Calculated properties

r²SCAN+rVV10 predicts that Nb adatom on free-standing O-doped 1H-MoS2 monolayer (one upper-face S replaced by O) (remark: this method missed its lab check) has an energy of the transition state for crossing the sheet, with the free atom as zero of -0.77 eV, a transition-state energy for passing through the sheet, relative to bulk Nb of 6.00 eV and a saddle-point energy for permeation through the sheet, relative to an adatom on the pristine sheet of 1.89 eV.
HSE06 ΔSCF on r²SCAN+rVV10 geometries predicts that a C atom (bonded to H, 2 C and Mg; one of 6 alike) of intact adsorbed MgCp2 on a-SiO2 functionalized with OH at 4.1 groups/nm² (0.69 nm⁻² coverage) (remark: not checked against measurements; one small patch, and a learned potential made the glass; the surface is metastable, as it has a lower form; partly dissociated, with a bond stretched by over 18%) has a C 1s CLS (zero at C attached to H, 2 C and Mg in gas-phase Mg(Cp)2) of -1.16 eV.
RPBE//r²SCAN+rVV10 gives the reaction O-H* + SiMe3(NMe2) → O-SiMe3* + HNMe2 (first ligand exchange) on hydroxylated monoclinic HfO2(-111), with 2.3 terminal OH, 2.3 bridging OH and 2.3 H2O per nm² (1.31 nm² cell) (remark: r2SCAN+rVV10 missed its lab check on barriers; a higher saddle may lie on the way; a lower path may exist; includes a rearrangement after desorption) an overall barrier for reaction and desorption, taken as the largest uphill energy difference from any earlier to any later state of 1.30 eV.
ωB97M-V//ωB97X-D3(BJ) gives gaseous MoCl2(NCMe)⁺ (rearranged, cation of: (acetonitrile)dichloromolybdenum) a ground-state multiplicity of 4.
ωB97X-D3(BJ) predicts that gaseous GaCl(NH2)⁺ (singlet, cation of: amidochlorogallium) has a Ga-Cl internuclear distance of 2.021 Å, a Ga-N internuclear distance of 1.738 Å and a θ_Cl-Ga-N of 180 deg.
CCSD(T)//PBE0-D3(BJ) gives the gas-phase reaction Si(nPr)F3 → SiHF3 + propene (remark: not checked against measurements) a heat of reaction at 298 K (ΔH, negative if exothermic) of 127.2 kJ mol⁻¹.
r²SCAN-D4//ωB97X-D3(BJ) gives the gas-phase dissociative electron attachment e⁻ + Ru(dmae)2 → Ru(dmae) + dmae⁻ (dmae: 2-dimethylaminoethoxo) (remark: not checked against measurements; a ground state's spin is unsure) a thermodynamic threshold (T = 0 K) of 3.39 eV.
r²SCAN+rVV10//rev-vdW-DF2 predicts that atomic Co adsorbed on Co/Si-terminated CoSi(100) precovered with 8.5 SiCl per nm² (supercell area of 1.17 nm²) (remark: the same calculation in rev-vdW-DF2 missed its lab check on clean surfaces; the layer rearranges into a higher form than its reference, and a lower one may exist; the search may have missed a lower arrangement of the layer; the slab's lower magnetic state isn't used) has a formation energy relative to Co(s) of -0.59 eV.
RPBE//PBE0-D3(BJ) predicts that the gas-phase reaction Al(CH3)2Br → Al(CH3)2 + Br (remark: not checked against measurements) has a ΔH_rxn at 298 K of 403.5 kJ mol⁻¹.
LAK on r²SCAN geometries predicts that an O atom (neighbours Ga at 1.82 Å (which has 3 O), In at 2.14 Å (6 O), In at 2.17 Å (6 O); 2.98 Å from the defect) at an O vacancy (charge +1; the missing O was bonded to 1 In and 2 Ga; nearest metals Ga at 1.8 Å, Ga at 2.1 Å, In at 2.6 Å, Ga at 3.3 Å and Zn at 3.6 Å) in amorphous In-Ga-Zn-O (In:Ga:Zn = 3:2:1) (remark: a learned potential made the glass; it may ionize in a larger cell; this form is never the stable one in HSE06) has an integrated s spin density within the atom's PAW sphere of 0.005 electrons and a p spin population ρp inside the atom's PAW sphere of 0.041 electrons.
r²SCAN-D4//PBE0-D3(BJ) predicts that the gas-phase reaction SiHMe(OEt)2 + H2O → SiHMe(OH)(OEt) + EtOH (remark: not checked against measurements) has a heat of reaction at 298 K (ΔH, negative if exothermic) of 3.6 kJ mol⁻¹.
transition-state theory on optB88-vdW//r²SCAN+rVV10 predicts that dimethylbis(methylcyclopentadienyl)hafnium adsorbed on a full inhibitor layer of acetylacetone (enol) (bound by Hacac + NH2* → C5H7O2* + NH3; 3.4 per nm²) on a-Si3N4 with an areal density of 4.3 per nm² for NH2 and 4.3 per nm² for NH (cell footprint 1.16 nm², gas pressure set to 10 Pa) (remark: not checked against measurements; one patch of a glass that a learned potential made; the slab has a lower form; with estimated vibrations) has a log₁₀ of the equilibrium fractional surface coverage of the undissociated molecule at 250 °C, reactions excluded of -5.9.
rev-vdW-DF2//r²SCAN+rVV10 gives the reaction In* + 3 HCl(g) + NH3(g) → In vacancy holding 3 H + InCl3(NH3)(g) at a top In atom (originally bonded to 5 O) on bare bixbyite-type In2O3(111) (1.78 nm² supercell) (remark: not checked against measurements; the last uptake includes an O atom's return to its site) a ΔE_overall per atom removed of -2.46 eV.
r²SCAN ΔSCF on HSE06 geometries gives an Al atom (bonded to 5 O at 1.81 to 1.98 Å; 2.3 Å into the amorphous Al2O3 from the interface) in a stack of layer of (100)-oriented o-Hf0.5Zr0.5O2 with an amorphous Al2O3 underlayer (remark: atoms' shifts narrowly missed their lab check; one small model of the interface; the alloy is an ordered stand-in; the frozen core made Al's shifts 12% off in test molecules) an Al 2p CLS vs. mean BE inside a-Al2O3 of 0.56 eV.
LDA gives GaN in the flat-layer P6_3/mmc-type hexagonal structure (planarity imposed), 16.7% of cation sites occupied by Y (epitaxially strained to the (0001) plane of the wurtzite phase at 0% biaxial strain, single Ga40Y8N48 SQS) (remark: not checked against measurements) a lattice constant a of 3.257 Å and a unit-cell dimension along the c axis of 5.064 Å.
detailed balance with unit sticking on r²SCAN+rVV10//rev-vdW-DF2 gives CH3Cl bound to the silicon-terminated (10-11) face of hexagonal-phase MoSi2 (remark: the same calculation in rev-vdW-DF2 missed its lab check on binding energies) a log10(kd/s⁻¹) for desorption at 200 °C of 11.0, a log10(kd/s⁻¹) for desorption at 300 °C of 11.5 and a log10(kd/s⁻¹) for desorption at 400 °C of 11.8.